{"compound": "TiCoBi", "space_group": "F-43m", "method": "DFT-r2SCAN", "remark": "signs depend on the cell's orientation", "r41 [pm/V]": -1.05}
{"compound": "Ca2ZnWN4", "space_group": "Pmn21", "system": "mobile electrons", "method": "HSE06 with spin–orbit coupling", "(PF/τ)_max (300 K) [×10¹⁰ W/(m K² s)]": 8.2, "(PF/τ)_max (600 K) [×10¹⁰ W/(m K² s)]": 19, "(PF/τ)_max (900 K) [×10¹⁰ W/(m K² s)]": 29}
{"compound": "ordered Ga0.5Al0.5N", "space_group": "Pmc21", "system": "mobile electrons", "method": "HSE06 with spin–orbit coupling", "absolute Seebeck coefficient S(T = 300 K) at doping level N = 1e+18 cm⁻³ [μV K⁻¹]": -322, "absolute Seebeck coefficient S(T = 300 K) at doping level N = 1e+19 cm⁻³ [μV K⁻¹]": -143, "absolute Seebeck coefficient S(T = 300 K) at doping level N = 1e+20 cm⁻³ [μV K⁻¹]": -38}
{"compound": "Li4RhH5", "space_group": "I4/mmm", "method": "r²SCAN with spin–orbit coupling", "remark": "The undoped crystal's own electrons and holes change the coefficient by 10 μV/K or more up to 10²¹ per cm³ at 300 K, up to 10²¹ at 600 K and up to 10²¹ at 900 K, and the second set's often at heavier doping and lower temperature too. Those values, of which some even have their sign reversed, hang on the overlap, and on giving electrons and holes the same relaxation time. r2SCAN can close a real gap", "intrinsic thermopower at 300 K [μV K⁻¹]": -1, "intrinsic thermopower at 600 K [μV K⁻¹]": -1, "intrinsic thermopower at 900 K [μV K⁻¹]": -2}
{"compound": "Dy3CuSiS7", "space_group": "P63", "system": "600 K", "method": "DFT-r2SCAN", "median mean free path of heat carriers [nm]": 24, "median v_g of heat-carrying phonons [km/s]": 2.4, "median relaxation time τ of the heat carriers [ps]": 7.4}
{"compound": "O3-potassium chromium disulfide", "method": "r²SCAN and HSE06", "centre of the most intense infrared absorption band [cm^-1]": 290, "maximum IR mode intensity [km/mol]": 914, "infrared intensity sum [km/mol]": 1130, "highest infrared-active longitudinal optical mode frequency [cm^-1]": 356}
{"compound": "Sr3BiN", "space_group": "Pm-3m", "method": "r²SCAN+rVV10", "mean phonon frequency ⟨ω⟩ for Sr atoms [cm^-1]": 111, "mean phonon frequency ⟨ω⟩ for Bi atoms [cm^-1]": 65, "mean phonon frequency ⟨ω⟩ for N atoms [cm^-1]": 327}
{"compound": "Cu2AlSe2S", "space_group": "Cc", "system": "at 300 K", "method": "DFT-r2SCAN", "remark": "metallic, and in good metals electrons carry most of the heat; the lattice part leaves out scattering by electrons, so may be too high", "phonon thermal conductivity along the a axis [W/mK]": 8.2, "κ_L along b [W/mK]": 7.7, "κ_lat (c axis) [W/mK]": 8.4}
{"compound": "Ti2Ni2GaSb", "space_group": "I-42d", "method": "DFT-r2SCAN", "average on-site IFC (Ti) [N/m]": 163, "average on-site IFC (Ni) [N/m]": 172, "average on-site IFC (Ga) [N/m]": 138, "average on-site IFC (Sb) [N/m]": 215}
{"compound": "W2MoTe2Se4", "space_group": "P3m1", "method": "r²SCAN and r²SCAN+rVV10", "ε_∞": 12.7, "ionic part of the relative permittivity": 0.49, "optical refractive index": 3.56, "birefringence": 1.558, "reflectance in the transparent region below the gap": 0.315, "electronic polarizability [Å³ per formula unit]": 39.1}
{"compound": "ZnScCrS4", "space_group": "Imma", "method": "DFT-r2SCAN", "E above hull [meV atom⁻¹]": 30, "cohesive energy (E_coh) [eV atom⁻¹]": 4.40, "volumetric mass density [g/cc]": 3.58}
{"compound": "CdInSbTe", "space_group": "R3m", "method": "DFT-HSE06", "ε_∞": 10.1, "optical refractive index": 3.17, "birefringence": 0.114, "reflectance in the transparent region below the gap": 0.271, "electronic polarizability [Å³ per formula unit]": 24.9}